With r²SCAN, we obtain for La3Ir2Ga4 (space group No. 12) a R(450 nm) of 49 %, a R(550 nm) of 49 %, a R(633 nm) of 53 % and a R(650 nm) of 54 %.
With r²SCAN, we obtain for Ra5HO4 (space group No. 12) a N(EF) of 0.26 per eV per atom.
Calculations on Ba2MnScTe5 (space group No. 36) with r2SCAN+rVV10 yield a density of states at the Fermi energy including spin-orbit interaction of 0.27 per eV per atom.
With r²SCAN, we obtain for Ni3Sb2Te2 (space group No. 8) a dNN(Ni–Te) of 2.55 Å and a dNN(Ni–Sb) of 2.56 Å.